Ga1 Mn1 Ni1 Pt1 (F4̄3m), pressure: 12 GPa by DFT (PBEsol) -> unit-cell parameter a 5.843 Å, ρ_calc 12.60 g/cm³, mean NN distance 2.530 Å, distance from nickel to the closest atom in its first coordination shell 2.530 Å, maximum distance from Ni to its first-shell neighbors 2.530 Å, relative volume variation -5.378 %
Co1 Ni4 (I4/m) by DFT (r2SCAN) -> net magnetization 0.95 μB/atom
RbAgCdS2 (P2/c) by DFT (r2SCAN) -> Rb-site bond length averaged over the 6 nearest neighbours 3.613 Å
Co5 Cu4 (I4/mmm) by PET-OMat-S (machine-learned potential) -> elastic constant C44 100.7 GPa, VRH Poisson's ratio 0.321, longitudinal wave speed cL in a polycrystal 5.476 km/s, polycrystalline transverse sound velocity 2.812 km/s, ΘD (elastic) 417.8 K
B11 TiAu, biaxial ε∥ = +1%, (001) plane by BEEF-vdW -> density of states within about 0.2 eV of the Fermi energy 0.550 states/eV per atom, average electron speed at the Fermi level 3.810 10⁵ m/s, total energy per atom referenced to zero strain 1.376 meV atom⁻¹, direction-averaged in-plane stress σip (positive for tension) 1.451 GPa
Ga2 In1 (I4/mmm), biaxial ε∥ = +3%, (001) plane by hybrid DFT (HSE06) -> density of states within about 0.2 eV of the Fermi energy 0.389 states/eV per atom, average electron speed at the Fermi level 14.29 10⁵ m/s
B20 CoSi (P2₁3), biaxial ε∥ = +1.5%, (110) plane by DFT (r2SCAN) -> average volume per atom 10.7 Å3/atom
Ga8 P7 Sb1 (I4̄2m), biaxial ε∥ = +1.6%, (001) plane by GFN1-xTB (tight binding) -> average volume per atom 23.5 Å3/atom
Hf1 O3 Zn1 (R3̄), with the lattice vectors of ZnTiO₃ by hybrid DFT (HSE06) -> theoretical energy band gap 5.72 eV
Mg3 O8 Si2 Sn1 (C2/m) by GW (G0W0@HSE06) -> theoretical direct band gap 4.610 eV
Nb1 S2 Se4 Sn2 (P3m1), +2.4% biaxial strain in (0001), no Poisson relaxation by r²SCAN+D3(BJ) -> density of states within about 0.2 eV of the Fermi energy 0.626 states/eV per atom, total energy per atom referenced to zero strain 13.90 meV atom⁻¹, direction-averaged in-plane stress σip (positive for tension) 3.756 GPa
Cd3 Mg1 Se2 Te2 (Cmmm) by DFT (LDA) -> ΔEf -0.47 eV atom⁻¹